rhombohedral SnTe2 (R-3m), on the lattice of TiTe2
functional: DFT (LDA)
N(E) within ~0.2 eV of EF: 0.657 states/eV per atom
Fermi velocity averaged over the Fermi surface: 6.489 10⁵ m/s

orthorhombic PtTe5 (Cmmm), at 4.5 GPa
functional: hybrid DFT (HSE06)
N(E) within ~0.2 eV of EF: 0.234 states/eV per atom

Cu3PTe4 (P-43m)
functional: r2SCAN+SOC
N(E) within ~0.2 eV of EF: 0.364 states/eV per atom

B5N4As (Imm2)
functional: r2SCAN+rVV10
N(E) within ~0.2 eV of EF: 0.016 states/eV per atom